First-principles data

Formula & Case & Theory & Remark & Result \\
\hline
an O vacancy with added 2 F near the interface of amorphous SiO2 on amorphous InGaZnO4 (model 2) & 1.8 Å into the amorphous SiO2 from interface 2 & HISS & one site in one model; not checked against measurements & E$_{reaction}$ (passivation, F$_{2}$ reservoir) at E$_{F}$ = E$_{midgap}$ of amorphous InGaZnO$_{4}$, negative for exothermic -5.36 eV; energy of the passivation reaction with 2 HF that releases H$_{2}$ (negative = exothermic), E$_{F}$ at midgap of amorphous InGaZnO$_{4}$ 0.72 eV \\
Si dangling bond (backed by three Si) with added F near the interface of nitrided SiO2 on Si(001) & 1.4 Å into the Si from interface 1 & HSE & one site in one model; the site was built around H, so may be tight; a lower structure may be missing; not checked against measurements & reaction energy ΔE for passivation with a reservoir of F$_{2}$ molecules (Fermi level in the middle of the silicon band gap, negative when exothermic) -4.82 eV; HF passivation energy E$_{pass}$ with 1/2 H$_{2}$ evolved (E$_{F}$ = E$_{v}$ + E$_{g}$/2 of Si, exothermic if negative) -1.92 eV \\
C dangling bond (backed by three Si, a C adatom over a second-layer C) with added F near the interface of SiO2 on the polar faces of 4H-SiC & 0.4 Å into the amorphous SiO2 from interface 1, the Si face, (0001), of 4H-SiC against SiO2 & r²SCAN & one site in one model; the site was built around H, so may be tight; a lower structure may be missing; not checked against measurements & passivation reaction energy referenced to F$_{2}$ molecules, with the Fermi level at midgap of 4H-SiC (negative = exothermic) -3.21 eV; passivation reaction energy (negative if exothermic) from HF, releasing 1/2 H2 (Fermi level at mid-gap of 4H-SiC) -0.39 eV \\